Calculated properties

We ran LAK on r2SCAN geometries on a Zn atom (neighbours O at 1.96, 1.96 and 2.08 Å; nearest metal Zn at 2.89 Å; 1.95 Å from the defect) at an O vacancy holding one H (charge 0; as H on metal; the missing O was bonded to 1 Ga and 2 Zn; nearest metals Ga at 1.8 Å, Zn at 1.9 Å, Zn at 2.1 Å, Zn at 2.8 Å and Zn at 3.8 Å) in amorphous InGaZnO4 of low density (5.24 g/cm³) (remark: a learned potential made the glass; it may ionize in a larger cell; this form is never the stable one in HSE06) and found that its s-like net spin within the atom's PAW radius is 0.056 electrons, its np↑ − np↓ within the atomic PAW sphere is 0.043 electrons and its d-orbital spin population in the atom's PAW sphere is 0.006 electrons.
We ran HSE06 on r2SCAN geometries on an O atom (neighbours Ga at 1.87 Å (which has 3 O), Zn at 1.91 Å (4 O), Zn at 1.98 Å (4 O), In at 2.44 Å (6 O); 3.86 Å from the defect) at an O vacancy (charge +1; the missing O was bonded to 1 In and 2 Ga; nearest metals In at 2.1 Å, Ga at 2.2 Å, Ga at 2.4 Å, Ga at 3.2 Å and In at 3.8 Å) in amorphous indium gallium zinc oxide with an atomic ratio of In:Ga:Zn = 3:2:1 (remark: a learned potential made the glass; this form is never the stable one in HSE06) and found that its s-like net spin within the atom's PAW radius is 0.005 electrons and its np↑ − np↓ within the atomic PAW sphere is 0.043 electrons.
When an O atom (neighbours Zn at 1.95 Å (which has 4 O), Zn at 2.00 Å (4 O), Zn at 2.02 Å (4 O), Zn at 2.11 Å (3 O); 2.23 Å from the defect) at an O vacancy (charge +1; the missing O was bonded to 4 Zn; nearest metals Zn at 1.8 Å, Zn at 2.1 Å, Zn at 2.3 Å, Zn at 2.5 Å and Zn at 3.4 Å) in a-Ga-Zn-O (cation ratio Ga:Zn = 1:5) is calculated with HSE06 on r2SCAN geometries (remark: a learned potential made the glass; this form is never the stable one in HSE06), the s-like net spin within the atom's PAW radius is 0.008 electrons and the np↑ − np↓ within the atomic PAW sphere is 0.036 electrons.
We ran LAK on r2SCAN geometries on a Zn atom (neighbours O at 1.88, 1.97 and 2.01 Å; nearest metal Zn at 2.81 Å; 1.7 Å from the defect) at an O vacancy (charge +1; the missing O was bonded to 1 Ga and 3 Zn; nearest metals Zn at 1.6 Å, Zn at 1.7 Å, Zn at 2.4 Å, Ga at 3.1 Å and Ga at 3.3 Å) in a-Ga-Zn-O (cation ratio Ga:Zn = 1:1) (remark: a learned potential made the glass; this form is never the stable one in HSE06) and found that its s-like net spin within the atom's PAW radius is 0.064 electrons, its np↑ − np↓ within the atomic PAW sphere is 0.064 electrons and its d-orbital spin population in the atom's PAW sphere is 0.005 electrons.